N12 predicts that the Co-Cu-In compound CoCuIn in I4mm (P = 8 GPa) has a computed band gap of 0.00 eV.
GW (G₀W₀@HSE06) predicts that BaSrZn4O6 in C2/m has a computed band gap of 3.28 eV.
RS-DDH gives lithium titanium bromide (Li2TiBr6) in P-31m (with the lattice vectors of Li2HfBr6) a computed band gap of 3.12 eV.
WC predicts that the Ni-Pd compound NiPd3 in P4/nmm has a computed band gap of 0.00 eV.
LC-ωPBE predicts that RbLiHgTe2 in I-4m2 has a computed band gap of 5.83 eV.
HSE gives Bi2CN2O2 in P-3m1 a computed band gap of 2.97 eV.
MS2 predicts that ordered Sn0.25Ge0.125Si0.625 in Amm2 has a computed band gap of 0.70 eV.
HSE gives magnesium zirconium copper germanide (Mg2ZrCu4Ge) in P4/mmm a computed band gap of 0.00 eV.
HSE06+D3 predicts that CO2 in Pa-3 (at 4 GPa) has a computed band gap of 8.95 eV.
r2SCANh predicts that SrSbS4 in P-1 (+1.5% biaxial strain in the (001) plane) has a computed band gap of 1.82 eV.
r2SCANh gives LaInHgS3 in Cmcm a computed band gap of 1.24 eV.
rev-vdW-DF2 predicts that SrGe2P2 in R-3m (under uniaxial strain of +0.75% in the [0001] direction) has a computed band gap of 0.00 eV.
HSE gives the Co-Pt compound CoPt7 in Fm-3m (spin-unpolarized) a computed band gap of 0.00 eV.
HSE predicts that Sr4Ni5Pd3Sn2Ge6 in Fmm2 (on the lattice of Sr4Pd3Au5Sn2Ge6) has a computed band gap of 0.00 eV.
HSE gives Ga2InPAs2 in P3m1 a computed band gap of 0.98 eV.
GGA-PBEsol gives the Mg-Zr-Ag compound Mg4ZrAg5 in P4/mmm (under biaxial strain of -0.5% in the (110) plane) a computed band gap of 0.00 eV.